First-principles data

Compound & Case & Theory & Remark & ⁷¹Ga quadrupole coupling constant (C_Q) [MHz] \\
\hline
InGaZnO4 with an amorphous structure & Ga atom (bonded to 4 O; 3.98 Å from the defect) at an O vacancy holding one H (charge -1; as H on metal; the missing O was bonded to 2 In and 1 Ga; nearest metals Ga at 2.1 Å, Ga at 2.3 Å, In at 2.6 Å, In at 2.8 Å and In at 3.5 Å) & HSE06 on r²SCAN geometries & such values missed their lab check; a learned potential made the glass; it may ionize in a larger cell; metals trap two of the electrons, and in HSE06 such forms are almost never as stable as charge +1 & -12.1 \\